Simulation summary

## Rb4Au2O (I4/mmm)
DFT-r2SCAN results
formation energy per atom: -0.6 eV per atom

## CaYNiSi2 (C2/m, monoclinic)
DFT-r2SCAN results
formation energy per atom: -0.7 eV per atom

## Na2PtSe2 (Cmc21, orthorhombic)
vdW-DF-cx results
formation energy per atom: -0.8 eV per atom

## BaWIr5B2 (P4/mmm, tetragonal)
DFT-PBE results
formation energy per atom: -0.4 eV per atom

## K2TlTaS4 (Ama2, orthorhombic)
r²SCAN+rVV10 results
formation energy per atom: -1.2 eV per atom

## Li5CaMgBi3 (Cm, monoclinic)
DFT-HSE06 results
formation energy per atom: -0.6 eV per atom

## Cs2KYCl6 (Fm-3m)
DFT-PBE results
formation energy per atom: -2.2 eV per atom

## MnB2O4 (Pbcn, orthorhombic)
r²SCAN+U results
formation energy per atom: -2.5 eV per atom

## (SCl2)(POCl3) (P1, triclinic)
r²SCAN+D4 results
formation energy per atom: -0.9 eV per atom

## Ca6ScPt3 (P63mc, hexagonal)
DFT-PBE results
formation energy per atom: -0.7 eV per atom

## PaPtGa (P-62m)
DFT-r2SCAN results
formation energy per atom: -0.9 eV per atom

## SrMnOF4 (Imma, orthorhombic)
r²SCAN+U results
formation energy per atom: -3.1 eV per atom